Computed values

When CuP15 (P-1) is calculated with HSE06, the theoretical smallest direct gap is 2.17 eV. When the (101) surface of Cu3AsSe2S2 (C2) is calculated with r²SCAN (remark: on (101), C next to Cu, H to Se), the dissociative chemisorption energy of CH₄ with fragments on neighbouring sites at the r²SCAN level is 1.48 eV. We ran r2SCAN+rVV10 on ThNiBN (P4/nmm) and found that its largest atomic magnetic moment is 0.34 μ_B, its μ_0M is 0.00 T, its absolute DOS spin polarization at E_F is 0.00 % and its energy of the lowest non-ferromagnetic order relative to the ferromagnetic state is -5 meV per magnetic atom. We ran r²SCAN on Ag₆MgF₁₂ (R3̄) and found that its equilibrium crystal shape (ECS) elongation is 1.3, its flatness of the minimum-surface-energy crystal shape is 1, its fraction of the Wulff shape covered by the predominant {hkl} family is 41 %, its area-averaged γ of the equilibrium crystal shape (ECS) is 0.33 J m⁻², its formation energy of a 5 nm nanoparticle is -1.630 eV/atom and its Wadell sphericity of the Wulff polyhedron is 0.92. We ran r²SCAN on Yb₂Hf₃O₈(122) surface (P1̄) and found that its surface energy γ is 1.02 J m⁻². When Cs₂Cu₂SnS₄ (Fddd) is calculated with r2SCAN+rVV10, the cell volume per atom is 30.3 Å³/atom. We ran r2SCAN+rVV10 on (H₃O)₈HgSn₃Cl₂₄·32H₂O (P1̄) (remark: the magnetic order is undecided) and found that its largest atomic magnetic moment is 0.31 μ_B and its μ_0M is 0.01 T. We ran PBEsol on Cr₈Mn (I4/mmm) and found that its shear modulus G is 137 GPa and its Young's modulus E is 348 GPa. We ran r²SCAN on Ni₆CuZnN₂ (Pm3̄m) (remark: the magnetic order is undecided) and found that its total magnetic moment per atom is 0.09 Bohr magnetons per atom. When CsBe2ScAl6V2O18 (R-3m) is calculated with HSE06, the theoretical band gap is 4.39 eV. We ran r²SCAN on Pd₉Au₂Hg₂InSb₂ (Amm2) and found that its theoretical band gap is 0.00 eV. When Cu₂NiSi (I4̄m2) is calculated with r²SCAN, the ρ_calc is 7.98 g/cc, the cohesive energy is 4.46 eV/atom and the electronic density of states at the Fermi level N(E_F) is 0.394 per eV per atom.